Computed values

formula	symmetry	case	theory	remark	energy stored in the relaxed damage [eV]
WS2	-	recoiling S atom, 2H polytype, bonded to 3 W, 168-atom cell at 0 K, at r2SCAN+rVV10's lattice, kicked about 3° off [11-20], 47° from pointing at a bonded neighbour, on a line that passes 0.2 Å from the S atom 3.2 Å ahead, one trajectory after a recoil of 24.8 eV	DFT (r2SCAN)	not checked against measurements	6.46
gallium(III) nitride (GaN)	P63mc, no. 186	N recoil, wurtzite structure, bonded to 4 Ga, 192-atom cell at 0 K, kicked about 3° off [11-20], 38° from pointing at a bonded neighbour, on a line that passes 0.2 Å from the N atom 3.2 Å ahead, one trajectory after a recoil of 15.7 eV	HSE06 on r2SCAN geometries	not checked against measurements	7.42
InGaZnO4	-	recoiling O atom, layered, Ga/Zn-ordered structure, axes b < a < c, bonded to 3 In and 1 Zn, 182-atom cell at 0 K, kicked along [0.54 -0.85 1], 38° from pointing at a bonded neighbour, on a line that passes 0.7 Å from the O atom 4.7 Å ahead, one trajectory after a recoil of 18.8 eV	PBEsol on r2SCAN geometries	not checked against measurements	5.56
HfO2	-	recoiling Hf atom, monoclinic baddeleyite structure, axes a < b < c, β = 99°, bonded to 7 O, 192-atom cell at 0 K, kicked about 3° off the line of one of its bonds, towards that neighbour, 3° from pointing at a bonded neighbour, 112° from the c axis, on a line that passes 0.2 Å from the O atom 2.0 Å ahead, one trajectory after a recoil of 51.4 eV	RPBE on r2SCAN geometries	not checked against measurements	13.09
disilicon dinitride oxide (Si2N2O)	-	N recoil, sinoite structure, axes c < b < a, bonded to 3 Si, 200-atom cell at 0 K, kicked about 3° off the line of one of its bonds, towards that neighbour, 3° from pointing at a bonded neighbour, 167° from the c axis, on a line that passes 0.1 Å from the Si atom 1.7 Å ahead, one trajectory after a recoil of 74 eV	DFT (r2SCAN)	not checked against measurements	9.47
gallium(III) antimonide (GaSb)	F-43m, no. 216	Sb recoil, bonded to 4 Ga, 144-atom cell at 0 K, kicked along [1 0.08 0.09], 55° from pointing at a bonded neighbour, on a line that passes 1.6 Å from the Ga atom 4.8 Å ahead, one trajectory after a recoil of 13.1 eV	RPBE on r2SCAN geometries	not checked against measurements; the atoms were still rearranging at a trajectory's end	1.25
gallium(III) phosphide (GaP)	F-43m, no. 216	P recoil, bonded to 4 Ga, 144-atom cell at 0 K, kicked along [0.75 0.4 1], 54° from pointing at a bonded neighbour, on a line that passes 1.3 Å from the P atom 3.6 Å ahead, one trajectory after a recoil of 14.3 eV	PBEsol on r2SCAN geometries	not checked against measurements	3.21
InGaAs2	-	As recoil, CuAu-ordered zinc blende structure, bonded to 2 Ga and 2 In, 144-atom cell at 0 K, kicked about 3° off [-1-1-1], 2° from pointing at a bonded neighbour, on a line that passes 0.1 Å from the In atom 2.6 Å ahead, one trajectory after a recoil of 11.9 eV	HSE06 on r2SCAN geometries	not checked against measurements	5.01